Simulation summary

* wurtzite AlN (0001) film sandwiched between short-circuited SrO-terminated SrIrO3(001) electrodes, 8 cation planes thick, cubic perovskite SrIrO3 strained to fit the film, abrupt single-domain model, at the interface that the polarization points away from: r2SCAN+rVV10 (remark: not checked against measurements; an electrode reconstructed) N(film)–Sr(electrode) contacts per unit interface area 16.0 per nm², minimum N(film)–Sr(electrode) interatomic distance d_min 2.60 Å, mean contact distance between the film's nitrogen and the electrode's strontium atoms 2.80 Å, Al(film)–Sr(electrode) contacts per unit interface area 17.3 per nm², minimum Al(film)–Sr(electrode) interatomic distance d_min 2.97 Å, mean contact distance between the film's aluminum and the electrode's strontium atoms 3.32 Å